| Compound | Space group | Theory | Remark | Excess enthalpy over a mechanical mixture of Pmn21 CuHg2AlTe4 and Pmn21 CuHg2AlSe4 [meV/atom] |
|---|---|---|---|---|
| Cu2Hg4Al2Te3Se5 | Pm | DFT-HSE06 | doubtful: it includes the strain energy of another functional's geometry | 20.88 |